Calculated properties

Q: What does PET-OMAD-S (machine-learned potential) give for Sc3LiIn3Si2 in P-62m?
A: The formation enthalpy is -0.49 eV per atom.

Task: estimate the PBEsol result for Ba2MgAl2As4 in C2/m.
Answer: formation enthalpy -0.82 eV per atom

Q: What does MS2 give for Pb3CdS2Se2 in R3m (remark: doubtful: it includes the strain energy of another functional's geometry)?
A: The formation enthalpy is -0.52 eV per atom.

Q: What does PET-OMat-S (machine-learned potential) give for CoIr2Si6 in P-3m1?
A: The formation enthalpy is -0.46 eV per atom.

Q: What does PBEsol give for MgZnC4N4S4 in I-4?
A: The formation enthalpy is -0.09 eV per atom.

Q: What does r²SCAN+rVV10 give for Pb3S2Se in C2/c?
A: The formation enthalpy is -0.71 eV per atom.

Task: estimate the MACE-MPA-0 (machine-learned potential) result for Ta2NbAl9 in Fmmm.
Answer: formation enthalpy -0.37 eV per atom

Q: What does PBEsol give for WMoPt2 in Cmmm?
A: The formation enthalpy is -0.26 eV per atom.